Calculated properties

Q: What does rigid-ion Morse (force field) give for BaSr2TiSn2O9 (space group P-3m1)?
A: The C44 is 83.83 GPa, the ω_max(Γ) of the simulation cell is 820.3 cm-1, the Poisson's ratio (Voigt–Reuss–Hill average) is 0.260, the polycrystalline P-wave velocity is 6.694 km s⁻¹, the transverse sound velocity vt of the polycrystalline aggregate is 3.814 km s⁻¹ and the Debye characteristic temperature from elastic data is 534.2 K.

Task: estimate the MACE-MPA-0 (machine-learned potential) result for KAgLi2Ta2Nb2O12 (space group R3).
Answer: C44 19.20 GPa, ω_max(Γ) of the simulation cell 879.8 cm-1, Poisson's ratio (Voigt–Reuss–Hill average) 0.302, polycrystalline P-wave velocity 4.412 km s⁻¹, transverse sound velocity vt of the polycrystalline aggregate 2.349 km s⁻¹ and Debye characteristic temperature from elastic data 336.7 K

Task: estimate the MACE-MPA-0+D3(BJ) (machine-learned potential) result for Al5P2As3 (space group R3m).
Answer: C44 33.16 GPa, Poisson's ratio (Voigt–Reuss–Hill average) 0.323, HV (empirical estimate) 5.641 GPa, polycrystalline P-wave velocity 6.651 km s⁻¹, transverse sound velocity vt of the polycrystalline aggregate 3.400 km s⁻¹ and Debye characteristic temperature from elastic data 406.8 K

Q: What does PET-MAD-S 1.6 (machine-learned potential) give for In2Ga2Sb3P (space group R3m)?
A: The C44 is 23.21 GPa, the ω_max(Γ) of the simulation cell is 313.2 cm-1, the Poisson's ratio (Voigt–Reuss–Hill average) is 0.284, the HV (empirical estimate) is 3.604 GPa, the polycrystalline P-wave velocity is 3.852 km s⁻¹ and the transverse sound velocity vt of the polycrystalline aggregate is 2.115 km s⁻¹.

Task: estimate the DFT (PBEsol) result for β-Sn3N4 (space group P63/m).
Answer: C44 33.88 GPa

Task: estimate the PET-OMat-S (machine-learned potential) result for GaAlPSb (space group R3m, No. 160).
Answer: C44 28.65 GPa, Poisson's ratio (Voigt–Reuss–Hill average) 0.267 and HV (empirical estimate) 4.679 GPa

Task: estimate the GFN1-xTB (tight binding) result for Sn2Ge3Si3 (space group P3m1, No. 156).
Answer: C44 19.97 GPa, Poisson's ratio (Voigt–Reuss–Hill average) 0.344 and HV (empirical estimate) 3.556 GPa

Q: What does PET-OMat-S+D3(BJ) (machine-learned potential) give for PbTiCl3I3 (space group P3)?
A: The C44 is 2.07 GPa and the Poisson's ratio (Voigt–Reuss–Hill average) is 0.304.

Task: estimate the PET-MAD-S 1.6 (machine-learned potential) result for HfZr2N3 (space group I4/mmm, No. 139).
Answer: C44 101.2 GPa, Poisson's ratio (Voigt–Reuss–Hill average) 0.240, polycrystalline P-wave velocity 6.495 km s⁻¹, transverse sound velocity vt of the polycrystalline aggregate 3.799 km s⁻¹ and Debye characteristic temperature from elastic data 548.0 K

Q: What does PET-MAD-S 1.6 (machine-learned potential) give for CdZn2SeTe2 (space group P3m1, No. 156)?
A: The C44 is 17.48 GPa, the Poisson's ratio (Voigt–Reuss–Hill average) is 0.310, the polycrystalline P-wave velocity is 3.581 km s⁻¹, the transverse sound velocity vt of the polycrystalline aggregate is 1.880 km s⁻¹ and the Debye characteristic temperature from elastic data is 204.7 K.

Q: What does SevenNet-0 (machine-learned potential) give for FePtNi (space group P3m1)?
A: The C44 is 28.87 GPa, the Poisson's ratio (Voigt–Reuss–Hill average) is 0.408, the polycrystalline P-wave velocity is 4.412 km s⁻¹, the transverse sound velocity vt of the polycrystalline aggregate is 1.737 km s⁻¹ and the Debye characteristic temperature from elastic data is 250.3 K.

Task: estimate the MACE-MPA-0 (machine-learned potential) result for Co2AgCu (space group P4mm, No. 99).
Answer: C44 69.95 GPa, Poisson's ratio (Voigt–Reuss–Hill average) 0.334, polycrystalline P-wave velocity 4.486 km s⁻¹, transverse sound velocity vt of the polycrystalline aggregate 2.241 km s⁻¹ and Debye characteristic temperature from elastic data 317.2 K

Task: estimate the PET-MAD-S 1.6 (machine-learned potential) result for Ag3Br2I (space group I4/mmm).
Answer: C44 3.41 GPa

Task: estimate the MACE-MPA-0 (machine-learned potential) result for RuIrCo3 (space group I4mm, No. 107).
Answer: C44 157.7 GPa, Poisson's ratio (Voigt–Reuss–Hill average) 0.278, polycrystalline P-wave velocity 5.706 km s⁻¹, transverse sound velocity vt of the polycrystalline aggregate 3.162 km s⁻¹ and Debye characteristic temperature from elastic data 452.8 K

Q: What does rigid-ion Morse (force field) give for MgZnSiGeO6 (space group R3, No. 146)?
A: The C44 is 59.38 GPa, the ω_max(Γ) of the simulation cell is 893.8 cm-1, the ΔH_mix relative to MgZnSi2O6 (R3) and MgZnGe2O6 (R3) is 6.721 meV atom⁻¹, the Poisson's ratio (Voigt–Reuss–Hill average) is 0.305, the polycrystalline P-wave velocity is 7.840 km s⁻¹ and the transverse sound velocity vt of the polycrystalline aggregate is 4.153 km s⁻¹.

Task: estimate the r2SCAN meta-GGA result for defect chalcopyrite zinc aluminum selenide.
Answer: C44 38.73 GPa, Poisson's ratio (Voigt–Reuss–Hill average) 0.245, polycrystalline P-wave velocity 4.367 km s⁻¹, transverse sound velocity vt of the polycrystalline aggregate 2.537 km s⁻¹ and Debye characteristic temperature from elastic data 289.8 K